{"formula": "BAl₃P₂As₂", "sg": "P3m1, No. 156", "case": "Si-on-B substitution, 1 out of 4", "xc": "PET-OMAD-S (machine-learned potential)", "substitution energy [eV]": -1.0}
{"formula": "Pb2CuTeO6", "sg": "I4/m", "case": "N substituting for O (1-fold site), 1 in 30", "xc": "r²SCAN", "substitution energy [eV]": 4.7}
{"formula": "Ba2BiTaO6", "sg": "R-3", "case": "Si substituting for Bi, 1 in 4", "xc": "GGA-PBE", "remark": "doubtful", "substitution energy [eV]": -1.6}
{"formula": "half-Heusler YNiBi", "case": "Pb-on-Bi substitution, 1 out of 8", "xc": "TPSS", "remark": "doubtful: it includes the strain energy of another functional's geometry", "substitution energy [eV]": 0.8}
{"formula": "TaNbAl₆", "sg": "C2/m, No. 12", "case": "Ge-on-Al substitution (next to 8 Al, 1 Nb and 3 Ta), 1 out of 18", "xc": "GGA-PBEsol", "substitution energy [eV]": 0.6}
{"formula": "cubic silicon diarsenide", "case": "Te-on-As substitution, 1 out of 16", "xc": "GGA-PBEsol", "substitution energy [eV]": 0.5}
{"formula": "SrHBr (strontium hydride bromide)", "sg": "P4/nmm, No. 129", "case": "S-on-Br substitution, 1 out of 16", "xc": "r²SCAN", "substitution energy [eV]": 2.5}
{"formula": "InAl4Sb5", "sg": "Cm", "case": "Sn substituting for Al (site 3 of 4), 1 in 12", "xc": "PET-OMat-S (machine-learned potential)", "substitution energy [eV]": 0.6}
{"formula": "Ba₂HfZrO₆", "sg": "P4/mmm, No. 123", "case": "As-on-O substitution (next to 2 Hf), 1 out of 18", "xc": "SevenNet-0 (machine-learned potential)", "substitution energy [eV]": 7.1}
{"formula": "Th₃Al₂", "sg": "P4/mbm, No. 127", "case": "Sr-on-Th substitution (14-fold site), 1 out of 18", "xc": "r²SCAN", "remark": "doubtful: the cell's symmetry or starting geometry may have kept it from a lower structure", "substitution energy [eV]": 0.8}
{"formula": "TaMoN₂", "sg": "P-3m1, No. 164", "case": "S-on-N substitution, 1 out of 18", "xc": "DFT-LDA", "remark": "doubtful: it includes the strain energy of another functional's geometry", "substitution energy [eV]": 2.6}
{"formula": "In₃GaP₄", "sg": "Amm2, No. 38", "case": "Sn-on-Ga substitution, 1 out of 4", "xc": "SevenNet-l3i5 (machine-learned potential)", "substitution energy [eV]": 0.7}
{"formula": "Pb2SSe", "sg": "R-3m", "case": "As substituting for S, 1 in 7", "xc": "r²SCAN", "remark": "doubtful: it includes the strain energy of another functional's geometry", "substitution energy [eV]": 1.9}
{"formula": "Ba₂LaNbO₆", "sg": "C2/m, No. 12", "case": "Cl-on-O substitution (3-fold site), 1 out of 18", "xc": "GGA-PBEsol", "substitution energy [eV]": 3.1}
{"formula": "GeSiCSn", "sg": "R3m, No. 160", "case": "As-on-Sn substitution, 1 out of 7", "xc": "MACE-MPA-0 (machine-learned potential)", "substitution energy [eV]": 1.0}
{"formula": "GeSb2Se2Te2", "sg": "R3m", "case": "P substituting for Te (next to 3 Sb), 1 in 8", "xc": "rev-vdW-DF2", "substitution energy [eV]": 0.6}